rev-vdW-DF2 predicts that the band of the N-C stretch of CH2 bonded to C and N (mixed with the C-C stretch of CH3 bonded to C; the 3rd highest in wavenumber of 4 such; 2 modes per cell) at the reacting site after the step Hf(NEtMe)4 → Hf(NEtMe)3* + NEtMe* on bare β-Si3N4(0001) (1.5 nm² cell) (remark: such values missed their lab check in r2SCAN+rVV10; the product may have lower forms) has an intensity-weighted average harmonic wavenumber of 854 1/cm.
rev-vdW-DF2 with spin-orbit coupling gives an antiparallel bilayer of H-WTe2 on PtS2 in AbC AcA stacking (sites lettered from the bottom, anions in capitals, strained to a common lattice) (remark: not checked against measurements) a calculated electronic band gap of 0.4 eV.
r2SCAN on HSE06 geometries predicts that N on As's site next to interstitial H in zinc-blende GaAs [F-43m] (charge 0, spin 1/2, about C3v symmetry, nucleus: Ga with 1 H at 2.19 Å and 3 As at 2.43 Å, with the most spin) has a Voronoi atomic spin population ρ of 0.305 electrons.
rev-vdW-DF2 predicts that H2 adsorbed on the Al-terminated Al3Ti(110) surface pre-covered by 11.4 Cl nm⁻² (1.4 nm² cell) (remark: this method missed its lab check on clean surfaces; the surface itself rearranges; an adsorbed state may be short-lived; the layer has a lower arrangement that the search missed; may include a further rebuilding of the surface) has an adsorbate binding energy (negative = attractive) of -0.07 eV and a coverage-induced change in adsorption energy from the clean surface (positive if weaker) of -0.02 eV.
r2SCAN on HSE06 geometries gives the Ti_Al–Be_Al center in AlN (charge +1, spin 1/2, about Cs symmetry, nucleus: Al with 4 N at 1.87 to 1.90 Å, 1.89 Å from the atom with the most spin, mean of 2 alike) an aluminum-27 nuclear quadrupole coupling eQV_zz/h of 4.65 MHz and a Voronoi atomic spin population ρ of -0.003 electrons.
LDA gives P21/c Hf0.5Zr0.5O2 with N substituting on 3.12% of anion sites, charge-balanced by O vacancies at 1.56% site concentration (clamped to the polar phase's (111) plane at +2% biaxial strain, in its own lowest orientation, one quasi-random Hf16Zr16O61N2 cell) (remark: not checked against measurements) a shortest pseudocubic lattice parameter of 4.915 Å, a pseudocubic lattice parameter b_pc, with a_pc ≤ b_pc ≤ c_pc of 5.067 Å and a maximum pseudocubic lattice parameter of 5.282 Å.
RPBE ΔSCF on r2SCAN+rVV10 geometries gives a surface Co atom (bonded to H and 9 Co, and to C of the adsorbate; level with the adsorbate-free surface's top heavy atom; one of 2 alike) beside intact adsorbed MgCp2 on pristine Co(0001) (coverage 1.19 per nm²) (remark: its lab check passed, but had no case like this; partly dissociated, with a bond stretched by over 18%; its calibration, in a metal, may not carry over; at best metastable, as a reacted form is lower; about the mean of a spin-split line) a Co 2p3/2 core-level binding energy relative to E_F (calibrated against one experimental peak) of 778.13 eV.
PBEsol ΔSCF on r2SCAN+rVV10 geometries gives a C atom (in a molecule with no bond to the surface; bonded to 3 H and Si; one of 3 alike) of intact adsorbed trimethyl(pyrrolidino)silane on (0001) surface of ruthenium with every fcc hollow occupied by one hydrogen atom (coverage 0.99 per nm²) (remark: not checked against measurements; the hole is probably overscreened in this small cell) a core-level C 1s binding-energy shift (relative to C bonded to 3 H and Si in gaseous SiMe3(NC4H8), after adding the adsorbate-free surface's work function) of -0.82 eV.